r2SCAN+rVV10 run on P4/mcc NbTe4(110)/P4/mcc TaTe4(110), fit 2 finished: work of separation = 0.645 J/m², shortest distance across = 2.94 Å, contact potential = 0.0686 eV
HSE06 with spin–orbit coupling run on Cd0.0625Mg0.9375Se0.6875Te0.3125/InAs interface on a (110) InAs substrate (remark: this method failed a lab check: barrier for electrons) finished: electron barrier from the first layer into the second = -1.27 eV
r2SCAN+rVV10 with HSE06 band edges run on F-43m AlAs(100) covered by Fm-3m NaI(100) finished: valence offset (film less substrate) = -0.866 eV, conduction offset (film less substrate) = 1.62 eV
r2SCAN+rVV10 with HSE06 band edges run on Fd-3m Si(100) covered by Cmc21 Bi2SiO5(100) finished: valence offset (film less substrate) = -1.65 eV, conduction offset (film less substrate) = 0.972 eV
r2SCAN+rVV10 run on Pna21 LiB3O5(210)/P63mc GaN(11-20) finished: work of separation = 1.10 J/m², shortest distance across = 1.45 Å, interface dipole = 0.137 eV
r2SCAN+rVV10 run on F-43m BeTe(110)/Pbam PbZrO3(100), fit 3 finished: work of separation = 0.857 J/m², shortest distance across = 1.56 Å, interface dipole = 1.15 eV
r2SCAN+rVV10 run on R-3m Ti5Al2C3(0001)/I4/mmm Ba2HfS4(001) finished: shortest distance across = 2.41 Å, interface dipole = 2.96 eV
r2SCAN+rVV10 with HSE06 band edges run on Fm-3m Cu(111) on P42/ncm AuBr(001) (remark: this method failed a lab check: a barrier's change between two metals on one substrate) finished: electron barrier = 1.27 eV, hole barrier = 1.23 eV